Calculated properties

PET-MAD-S 1.6 (machine-learned potential) predicts that orthorhombic TaNbP₂ (Imm2, #44) ((001)-plane biaxial strain: -1%) has an elastic strain energy of 3.152 meV atom⁻¹ and an average of the two in-plane principal stresses (tension taken as positive) of -3.240 GPa.
GGA-PBEsol predicts that antifluorite magnesium plumbide ((001)-plane biaxial strain: +0.75%) has an elastic strain energy of 0.799 meV atom⁻¹ and an average of the two in-plane principal stresses (tension taken as positive) of 0.552 GPa.
GFN1-xTB (tight binding) predicts that monoclinic Ga₃AlO₆ (Cm, #8) (-1.2% axial strain in the [010] direction) has an elastic strain energy of 0.765 meV atom⁻¹ and an applied uniaxial stress (σ > 0 for tension) of -1.851 GPa.
r2SCAN meta-GGA predicts that orthorhombic CaSrTi₂O₆ (Pmm2, #25) ((001)-plane biaxial strain: -1.5%) has an elastic strain energy of 5.030 meV atom⁻¹ and an average of the two in-plane principal stresses (tension taken as positive) of -4.304 GPa.